{"formula": "a single Sn adatom at an A step (with a square microfacet) of Pt(111)", "xc": "transition-state theory on PBEsol", "remark": "the same calculation in r2SCAN+rVV10 missed its lab check on barriers", "per-path rate constant for interlayer hopping down the step at 25 °C [s⁻¹]": 950000, "per-path rate constant for interlayer hopping down the step at 100 °C [s⁻¹]": 1.7e+07, "per-path rate constant for interlayer hopping down the step at 250 °C [s⁻¹]": 4.6e+08, "per-path rate constant for interlayer hopping down the step at 400 °C [s⁻¹]": 2.9e+09}
{"formula": "single Hf adatom at an A step (with a square microfacet) of Ir(111)", "xc": "transition-state theory on r2SCAN+rVV10", "remark": "this method missed its lab check on barriers", "per-path rate constant for interlayer hopping down the step at 25 °C [s⁻¹]": 9e-05, "per-path rate constant for interlayer hopping down the step at 100 °C [s⁻¹]": 0.18, "per-path rate constant for interlayer hopping down the step at 250 °C [s⁻¹]": 990, "per-path rate constant for interlayer hopping down the step at 400 °C [s⁻¹]": 120000}